DFT results

Q: What does r2SCAN give for a Ga atom (bonded to 4 O; 2.91 Å from the defect) at interstitial H (charge +1; as a hydroxyl; nearest metals Ga at 2.5 Å, In at 2.6 Å, Zn at 2.7 Å, Ga at 2.9 Å and Ga at 3.3 Å) in amorphous In-Ga-Zn-O (In:Ga:Zn = 1:3:2) (remark: such values missed their lab check; a learned potential made the glass)?
A: The quadrupole coupling C_Q of ⁷¹Ga is 10.7 MHz and the field-gradient asymmetry η is 0.67.

Q: What does LAK on r2SCAN geometries give for an H atom (neighbours In at 2.11 Å (which has 5 O); nearest O at 1.98 and 2.65 Å) at interstitial H (charge 0; as H on metal; nearest metals In at 2.1 Å, In at 2.7 Å, In at 2.8 Å, Zn at 3.0 Å and In at 3.4 Å) in InGaZnO4 (amorphous, low density, 5.53 g/cm³) (remark: a learned potential made the glass; this form is never the stable one in HSE06)?
A: The isotropic ¹H hyperfine coupling is 974 MHz, the principal ¹H hyperfine value (smallest in size) is 969 MHz, the principal ¹H hyperfine value (middle in size) is 974 MHz and the principal ¹H hyperfine value (largest in size) is 979 MHz.